DFT results

Compound, Space group, Functional, Remark, E_f [eV atom⁻¹]
Mg4Pd3Cu, "Cmmm, No. 65", PBEsol, -, -0.5
MnAu6Cd, "C2/m, No. 12", MS1, doubtful: it includes the strain energy of another functional's geometry, -0.2
Li3AgF6, "R3, No. 146", LDA, doubtful: it includes the strain energy of another functional's geometry, -2.3
ZnSnO3, "Amm2, No. 38", r2SCAN, -, -1.5